Calculated properties

Compound, Symmetry, Case, Theory, Remark, Ionization energy [eV]
double perovskite Ba2CdTeO6 (110), -, 11.8 Å thick film, PBEsol, -, 5.8
tetragonal sodium magnesium tin selenide (Na2MgSnSe4), "I-4, #82", "(100) facet, 10.3 Å thick film", PBEsol, -, 5.8
monoclinic GaAl4As2Sb3 (010), "Cm, #8", 6.3 Å thick film, r²SCAN, -, 5.2
monoclinic SnGeS2Se2, "P21/m, #11", "atomically thin sheet, 2L", HISS, -, 6.7
cubic SnPo (110), "F-43m, #216", 12.7 Å thick film, r²SCAN, -, 4.7
orthorhombic magnesium zinc oxide (MgZnO2), "Pmmn, #59", "(100) facet, 4.5 Å thick film", HSE06, -, 5.2
monoclinic lead cadmium sulfide (PbCd3S4), "Cm, #8", "(010) facet, 10.5 Å thick film", r²SCAN, -, 5.6
monoclinic silver copper tin telluride (AgCuSnTe3), "P21/m, #11", "(010) facet, 4.3 Å thick film", PBEsol, -, 4.6
monoclinic LaSeO3F (001), "P21/m, #11", 6.7 Å thick film, PBEsol, -, 6.0
orthorhombic K3H2F (100), "Immm, #71", 9.7 Å thick film, HISS, -, 4.4
ScIn4N5, I4/m, "(100) surface, 10.9 Å film", HSE06, -, 4.6
rhombohedral magnesium mercury iodide (MgHgI2), "R-3m, #166", "(11-20) facet, 8.2 Å thick film", r²SCAN, "doubtful: the cells may differ in a second way, such as a distortion that only some of them made, so their differences needn't come from the stated change", 5.6